Computed values

crystal  symmetry  case  theory  work function φ [eV]
C4 Hf1 Mo1 Ta2  C2/m, No. 12  (0 1 0) surface plane, t_film = 6.3 Å  rMS-RPBEl  3.75
Mg3 Pd1  -  (11-20) film, ≈12 Å thick, Mg → Li substitution at the outermost Mg sites  DFT-HSE06  3.19